Simulation summary

Rb6TeSe5 [#157]
functional: HSE06
remark: doubtful: the cell and its end members may not have kept one structure
mixing energy relative to RbSe and RbTe in the P-62m structure: 5.186 meV/atom